First-principles data

reaction of CH3C(O)OOH with SiH2(OH)(AsH2) in water to give CH3COOH and SiH2(OH)(OAsH2), undissociated species, c = 1 mol/L, pure H2O as implicit solvent only | r2SCAN-D4/SMD//B3LYP-D4 (remark: checked against only a few measurements) | ΔG_rxn at 25 °C: -368.8 kJ mol⁻¹
reaction of HF with SiH(OH)3 in water to give SiF(OH)3 and H2, undissociated species, c = 1 mol/L, pure H2O as implicit solvent only | ωB97M-V/C-PCM//B3LYP-D4 (remark: checked against only a few measurements) | ΔG_rxn at 25 °C: -127.5 kJ mol⁻¹
reaction of NH2OH with Si(OH)(NH2)2(NHSiH3) in water to give Si(OH)(NH2)2(ONH2) and SiH3(NH2), undissociated species, c = 1 mol/L, pure H2O as implicit solvent only | LC-ωPBE-D3(BJ)/SMD//B3LYP-D4 (remark: checked against only a few measurements) | ΔG_rxn at 25 °C: -21.7 kJ mol⁻¹
Zr(OH)3(OZr(OH)3) → Zr(OH)3(OS(O)2(OH)) step in water (H2SO4 consumed, Zr(OH)4 produced), undissociated species, c = 1 mol/L, pure H2O as implicit solvent only | ωB97M-V/SMD//B3LYP-D4 (remark: checked against only a few measurements) | ΔG_rxn at 25 °C: -33.4 kJ mol⁻¹ | reaction energy (electronic, no ZPE or thermal corrections): -26.9 kJ mol⁻¹
Si(OH)3(OAs(OH)2) → Si(OH)3(OP(O)(OH)2) step in water (H3PO4 consumed, As(OH)3 produced), undissociated species, c = 1 mol/L, pure H2O as implicit solvent only | ωB97M-V/SMD//B3LYP-D4 (remark: checked against only a few measurements) | ΔG_rxn at 25 °C: 0.3 kJ mol⁻¹ | reaction energy (electronic, no ZPE or thermal corrections): 6.2 kJ mol⁻¹
reaction of HF with SiF(OH)2(SiH3) in water to give SiF2(OH)2 and SiH4, undissociated species, c = 1 mol/L, pure H2O as implicit solvent only | DLPNO-CCSD(T)/CBS//B3LYP-D4 plus ωB97M-V/SMD solvation (remark: checked against only a few measurements; the continuum hydrates HF too weakly) | ΔG_rxn at 25 °C: -155.2 kJ mol⁻¹
aqueous reaction H9FN6Si4 (SMILES F[Si]12N[SiH]3N[SiH](N[SiH](N3)N1)N2) + H3PO4 → H12FN6O4PSi4 (SMILES N[SiH]1N[SiH]2N[SiH](N1)N[Si](F)(OP(=O)(O)O)N2), undissociated species, c = 1 mol/L, pure H2O as implicit solvent only | PBE0-D3(BJ)/SMD//B3LYP-D4 (remark: checked against only a few measurements) | ΔG_rxn at 25 °C: -142.2 kJ mol⁻¹
exchange reaction Ge(OH)3(OGe(OH)3) + H3PO4 → P(O)(OH)2(OGe(OH)3) + Ge(OH)4 in aqueous medium, undissociated species, c = 1 mol/L, pure H2O as implicit solvent only | PBE0-D3(BJ)/SMD//B3LYP-D4 (remark: checked against only a few measurements) | ΔG_rxn at 25 °C: -1.5 kJ mol⁻¹
the aqueous reaction CH3COOH + Si(OH)(NH2)2(NHSiH3) → Si(OH)(NH2)2(OC(O)(CH3)) + SiH3(NH2), undissociated molecules at 1 mol/L in pure water, no explicit solvent | PBE0-D3(BJ)/SMD//B3LYP-D4 (remark: checked against only a few measurements) | ΔG_rxn at 25 °C: -21.2 kJ mol⁻¹
reaction of SiHF3 with H2O2 in water to give H2O and SiF3(OH), undissociated species, c = 1 mol/L, pure H2O as implicit solvent only | PBE0-D3(BJ)/SMD//B3LYP-D4 (remark: checked against only a few measurements) | ΔG_rxn at 25 °C: -437.4 kJ mol⁻¹
reaction of H2O2 with Si(OH)2(SiH3)2 in water to give Si(OH)2(OOH)(SiH3) and SiH4, undissociated species, c = 1 mol/L, pure H2O as implicit solvent only | LC-ωPBE-D3(BJ)/SMD//B3LYP-D4 (remark: checked against only a few measurements) | ΔG_rxn at 25 °C: -87.5 kJ mol⁻¹
reaction of H2O with Si(SiH3)2(OSiH3)2 in water to give Si(OH)(SiH3)(OSiH3)2 and SiH4, undissociated species, c = 1 mol/L, pure H2O as implicit solvent only | PBE0-D3(BJ)/SMD//B3LYP-D4 (remark: checked against only a few measurements) | ΔG_rxn at 25 °C: -106.6 kJ mol⁻¹